How well do first-principles methods describe RbH2AsO4 (I-42d)?

Density. Calculations give 3.35 g/cm³ with r2SCAN meta-GGA. In the lab it is 3.28 g/cm³ (single crystal).